First-principles data

formula & space group & method & remark & bulk over shear modulus & longitudinal sound speed [km/s] & transverse sound speed [km/s] & mean sound speed [km/s] & Debye temperature [K] & minimum lattice thermal conductivity [W/(m K)] \\
\hline
bismuth scandium oxide BiScO3 & #62 & DFT (r2SCAN) & - & 1.60 & 4.98 & 2.91 & 3.22 & 401 & 1.0 \\
Y-Hf-Ag compound Y2HfAg & #123 & DFT (r2SCAN) & metallic, and in good metals electrons carry most of the heat & 2.05 & 3.84 & 2.09 & 2.33 & 236 & 0.52 \\
Er-Ni-In compound Er5Ni2In4 & #55 & DFT (r2SCAN) & metallic, and in good metals electrons carry most of the heat & 1.81 & 3.72 & 2.10 & 2.34 & 247 & 0.55 \\
CaCl2 & Pbca & DFT (r2SCAN) & - & 2.04 & 4.96 & 2.70 & 3.01 & 307 & 0.67 \\
barium palladium gallium silicide Ba2Pd4Ga3Si & #115 & DFT (r2SCAN) & metallic, and in good metals electrons carry most of the heat & 4.19 & 3.51 & 1.49 & 1.69 & 182 & 0.48 \\
yttrium scandium iridium germanide YScIr2Ge4 & #71 & DFT (r2SCAN) & metallic, and in good metals electrons carry most of the heat & 2.41 & 4.83 & 2.50 & 2.79 & 316 & 0.79 \\
titanium vanadium oxide TiV3O8 & #1 & r2SCAN+U & - & 2.73 & 8.01 & 3.97 & 4.46 & 587 & 1.7 \\
Y2RuIr3Ga4 & P-4m2 & DFT (r2SCAN) & metallic, and in good metals electrons carry most of the heat & 6.05 & 4.12 & 1.52 & 1.72 & 196 & 0.58 \\
strontium yttrium sulfide SrY2S4 & #62 & DFT (r2SCAN) & - & 1.86 & 5.36 & 3.00 & 3.34 & 341 & 0.75 \\
yttrium gold selenide Y6AuSe5 & #12 & DFT (r2SCAN) & metallic, and in good metals electrons carry most of the heat & 1.63 & 4.52 & 2.63 & 2.92 & 299 & 0.64 \\
Ba2C2I & #2 & r2SCAN+rVV10 & metallic, and in good metals electrons carry most of the heat & 2.12 & 3.34 & 1.80 & 2.01 & 192 & 0.40 \\
Hf-Zr-Fe compound HfZr2Fe3 & #123 & DFT (r2SCAN) & metallic, and in good metals electrons carry most of the heat & 2.04 & 4.90 & 2.66 & 2.97 & 352 & 0.90 \\